Calculated properties

Compound & Case & Method & Remark & Result \\
\hline
(2×1)-reconstructed Si0.5Ge0.5(100) surface with each dimer atom terminated by one chlorine atom & etch step (*Ge)2SiCl2 + HCl(g) → (*Ge)SiCl3 + *GeH (HCl breaking the Si-Ge back bond; once the site has reacted with 1 HCl), at the Si atom initially bonded to two Cl (2.05, 2.07 Å) and two Ge (2.40, 2.41 Å), 2.41 Å bond cleaved, 1.22 nm² surface cell & r²SCAN+rVV10 & includes the strain of a crowded layer; one random arrangement of the alloy; other bonds change too & ZPE(product) − ZPE(separated reactants) 0.03 eV \\
an O vacancy near the interface of amorphous SiO2 on amorphous InGaZnO4 & 1.6 Å into the amorphous SiO2 from interface 1, at a site bonded to 2 Si + 1 Zn & TASK & one site in one model; one charge is only metastable; a nearby site is lower; a lower state of another sort isn't counted; the same calculation in HSE06 missed its lab check & thermodynamic transition level ε(+2/+1) relative to the valence band maximum of amorphous InGaZnO4 3.67 eV \\
amorphous In-Ga-Zn oxide (In:Ga:Zn = 3:2:1) & O atom (neighbours Ga at 1.80 Å (which has 4 O), In at 2.13 Å (6 O), In at 2.23 Å (5 O), Zn at 2.36 Å (4 O); 2.6 Å from the defect) at an O vacancy holding two H (charge 0; as two H on metals; the missing O was bonded to 2 In and 1 Zn; nearest metals In at 2.0 Å, Zn at 2.3 Å, In at 2.4 Å, Ga at 2.8 Å and Ga at 3.4 Å) & LAK on r²SCAN geometries & such values missed their lab check; a learned potential made the glass & ¹⁷O QCC (C_Q) -3.39 MHz; quadrupolar asymmetry 0.67 \\
amorphous Al2O3 with 7.2 OH per 100 Å² of surface & reaction O-H* + MoCl5 → O-MoCl4* + HCl at a full inhibitor layer of ethanol (bound by EtOH + OH* → C2H5O* + H2O; 5.4 per nm²), less one molecule per cell,, 1.11 nm² supercell & optB88-vdW//r²SCAN+rVV10 & not checked against measurements; one patch of a glass that a learned potential made; the slab has a lower form & ΔE, separated reactants → separated products -0.67 eV \\
amorphous In-Ga oxide (In:Ga = 1:1) & O atom (neighbours Ga at 1.89 Å (which has 4 O), Ga at 2.09 Å (5 O), In at 2.16 Å (6 O), In at 2.21 Å (5 O)), defect-free, quenched sample 3, 1 eV broadening, energy scale calibrated to ZnO's measured peak & r²SCAN with half a core hole & such values missed their lab check; a learned potential made the glass & oxygen K-edge photoabsorption onset (defined by σ reaching 0.25 Mb) 532.15 eV; E_centroid (O K-edge XAS, 528–548 eV) 539.10 eV; E_peak (O K-edge XAS, peak 1 of 4) 534.2 eV; O K-edge absorption peak energy (2nd of 4 peaks) 537.3 eV; O K-edge XAS peak energy E_peak (3rd of 4) 539.9 eV; position of the 4th of 4 absorption peaks at the O K edge 544.9 eV \\
bare Si(001)-2×1 & band of the P-H stretch of PH2 bonded to Ge (one mode per cell) at the reacting site after the step PH3(g) → PH2* + H* (at the two atoms of one dimer (bare Ge and bare Ge)), cell area 2.4 nm² & PBEsol & not checked against measurements; the product may have lower forms; rough, from few k-points & sum of the two in-plane components of the infrared intensity per cell 3.7 km/mol \\
Br-covered Al(110) at a coverage of 6.7 Br atoms/nm², starting from the clean surface & removal of one surface atom as AlBr3(g), 0.90 nm² surface cell & r²SCAN+rVV10 & not checked against measurements; an upper bound & lowest removal energy found among the sites, with any ligands supplied by the surface 2.02 eV \\
the gas-phase dissociative electron attachment e⁻ + HfOI → HfO⁻ + I & - & CCSD(T)//ωB97X-D3(BJ) & not checked against measurements; includes a large, rough spin-orbit shift & thermochemical threshold at 0 K 2.03 eV \\
elementary step CH2C(C)CH* → CH2CC* + CH* on the Ru/Si-terminated (110) surface of RuSi in the CsCl structure type & - & RPBE//rev-vdW-DF2 & - & intrinsic activation energy of the surface step, from the adsorbed reactant 0.75 eV \\
N2H4* → NH2NH* + H* on Ir(111) & - & optB88-vdW//rev-vdW-DF2 & not checked against measurements & reaction energy with each species adsorbed separately -0.30 eV \\
amorphous SiO2 with 4.1 OH per 100 Å² of surface & reaction OH* + MeSO3H → O3SMe* + H2O (MeSO3H = methanesulfonic acid), 1.45 nm² periodic slab, gas held at 10 Pa & transition-state theory on r²SCAN+rVV10 & this method missed its lab check on sticking probabilities; one patch of a glass that a learned potential made; the slab has a lower form & activation energy of the reaction from the adsorbed state, from the local Arrhenius slope at 250 °C 0.57 eV; log10 of the frequency factor for reaction of the adsorbed molecule in s⁻¹ at 250 °C 11.0; lg(k/s⁻¹) for the reaction starting from the adsorbed state, 250 °C 5.5; log10 of the reverse rate constant in s⁻¹ at 250 °C 8.6; log10 of the reactive sticking probability at 250 °C -1.6 \\
gaseous SiBr3 & name: tribromosilyl radical & PBE0-D3(BJ)//ωB97X-D3(BJ) & not checked against measurements & ionisation energy (vertical) 8.73 eV; vertical EA 2.07 eV; adiabatic electron affinity Eea 2.99 eV; vertical photodetachment energy of the anion 3.69 eV \\
the reaction cyclo[CH(SiCl)CHCHCHCH]* → cyclo[CH(Si)CHCHCHCH]* + Cl* on Si-terminated Mo3Si(110) & - & RPBE//rev-vdW-DF2 & - & intrinsic activation energy of the surface step, from the adsorbed reactant 0.21 eV \\
GaN in the flat-layer P6_3/mmc-type hexagonal structure (planarity imposed), 33.3% of cation sites occupied by Nd & fully relaxed, single Ga32Nd16N48 SQS & r²SCAN+rVV10 & - & average Bader charge per Ga atom 1.59 e; average Bader charge per Nd atom 1.89 e; average Bader charge per N atom -1.69 e \\
binding of the CH2N5⁻ anion to [Fe(CH3N5)(OH)(H2O)4]²⁺ yielding [Fe(CH3N5)2(OH)2(H2O)2]⁺ + H2O in water & ligand, in any protonation state: 5-aminotetrazolate & r²SCAN-D4/SMD//B3LYP-D4 with no outer waters & the same calculation in ωB97M-V/SMD missed its lab check; the method's mean absolute error on like measurements is 8.8 log units & log10 of the stability constant at 25 °C 10.2 \\
cyclo[CH(SiCl)CHCHCHCH] adsorbed on Si-terminated C49-TiSi2(021) (axes a < c < b) & - & rev-vdW-DF2 & this method missed its lab check & E_f (vs. HCl(g), SiH4(g), CH4(g), H2(g)) 3.78 eV \\
clean Cu(111) surface & Cl atom (bonded to 3 Cu of the surface) of the adsorbed product of the step HfCl4 → HfCl3* + Cl*, adsorbate coverage of 1.14 per nm² & PBEsol ΔSCF on r²SCAN+rVV10 geometries & its lab check passed, but had no case like this; the product may have lower forms & binding energy of the Cl 2p3/2 photoemission line (zero at the Fermi level, calibrated using one measured line) 198.39 eV \\
H-passivated GaP(001) with a 2×2 reconstruction & reaction SiH4(g) + H* → SiH3* + H2(g) (exchange with a surface group; the molecule's H atom bonds to the surface group's H atom, and the rest of the molecule stays on the surface) at a surface P atom, each dimer carrying one hydrogen atom, supercell area 1.18 nm² & transition-state theory on HSE06-D3(BJ)//r²SCAN+rVV10 & not checked against measurements & lg(r/s⁻¹) per free surface site, gas → TS, 1 Torr, 400 °C -5.1; lg(r/s⁻¹) per free surface site, gas → TS, 1 Torr, 550 °C -3.6; lg(r/s⁻¹) per free surface site, gas → TS, 1 Torr, 700 °C -2.5; log10 k (s⁻¹) for barrier crossing from the adsorbed state, 400 °C 1.2; log10 k (s⁻¹) for barrier crossing from the adsorbed state, 550 °C 3.1; log10 k (s⁻¹) for barrier crossing from the adsorbed state, 700 °C 4.4 \\
InGaZnO4 with an amorphous structure & In atom (bonded to 6 O; 3.10 Å from the defect) at interstitial H (charge +1; as a hydroxyl; nearest metals Zn at 2.5 Å, Zn at 2.5 Å, In at 2.6 Å, In at 2.8 Å and In at 3.1 Å) & HSE06 on r²SCAN geometries & such values missed their lab check, which had only other elements; a learned potential made the glass; includes a lasting rearrangement of the glass & C_Q(¹¹⁵In) -95 MHz \\
gas-phase reaction AlHMe2 + NH3 → AlMe2(NH2) + H2 & - & transition-state theory on ωB97M(2)//PBE0-D3(BJ) & not checked against measurements; the barrier from the reactants' complex may be much higher & log10 of the pseudo-first-order rate coefficient (s⁻¹) at 200 °C under 100 Pa of the co-reactant 1.3; log10 of the pseudo-first-order rate coefficient (s⁻¹) at 300 °C under 100 Pa of the co-reactant 1.5; log10 of the pseudo-first-order rate coefficient (s⁻¹) at 400 °C under 100 Pa of the co-reactant 1.7 \\
a free-standing (110) film of 6 cation layers cut from tetragonal (P42/nmc) ZrO2 & indexed on a 3.6 × 3.6 × 5.2 Å cell, with 1 H2O taken up on each face per 26 Å² cell & HSE06 on r²SCAN+rVV10 geometries & this method missed its lab check; it may have no barrier to the lower form; sensitive to the arrangement of H; only metastable; the k-mesh can miss a band edge & bulk-referenced ionization potential on the side with the higher vacuum level 7.93 eV; ionization energy from the bulk VBM at the surface with the lower vacuum level 7.84 eV \\
H-terminated AlN(0001) & reaction Mg(C5H5)2(g) + H* → MgC5H5* + C5H6(g) (exchange with a surface group; the molecule's C atom bonds to the surface group's H atom, and the rest of the molecule stays on the surface) at a surface Al atom, θ_H = 0.75 ML, cell area 1.00 nm² & r²SCAN+rVV10 & - & zero-point correction to the activation barrier (from an intermediate) 0.02 eV; ΔZPE of the transition state relative to the separated reactants 0.04 eV; ZPE shift of the initial-state adsorption energy (before reaction) 0.00 eV \\
aqueous etch step in which F⁻ breaks the Si-O bond of Si(OH)2F-OH & extra explicit waters: 3, etchant: 1 M, mechanism: associative & ωB97M-V/C-PCM//B3LYP-D4 & this method missed its lab check & relative Gibbs energy of the pre-reactive complex (25 °C, separated reactants as zero) -2.6 kJ/mol; Gibbs free energy of the first transition state (Si-F bond formation) relative to the separated reactants at 25 °C 15.9 kJ/mol; Gibbs free energy of the intermediate (adduct) relative to the separated reactants at 25 °C -5.7 kJ/mol; Gibbs energy of the Si–O cleavage/H-transfer transition state TS2 at 25 °C relative to the reactants at infinite separation 63.6 kJ/mol; Gibbs free energy of the product complex relative to the separated reactants at 25 °C -4.8 kJ/mol \\
4H-carborundum & sulfur replacing silicon, at a cubic (k) Si lattice site, total spin moment 0 μB in the +2 charge state and 1 μB in the +1 charge state & HSE06 & the same atoms are lower as another defect & E(2+/+) - E_VBM 2.09 eV; E_CBM - E(2+/+) 1.05 eV \\